{"compound": "amorphous InGaZnO4 with a low mass density of 4.75 g cm⁻³", "system": "Zn atom (bonded to 4 O; 2.66 Å from the defect) at interstitial H (charge -1; as H on metal; nearest metals Zn at 1.6 Å, In at 2.5 Å, Zn at 2.7 Å, Zn at 3.0 Å and In at 3.1 Å)", "method": "LAK on r2SCAN geometries", "remark": "such values missed their lab check; a learned potential made the glass; usually not the lowest form at this charge; includes a lasting rearrangement of the glass", "⁶⁷Zn C_Q [MHz]": -19.5}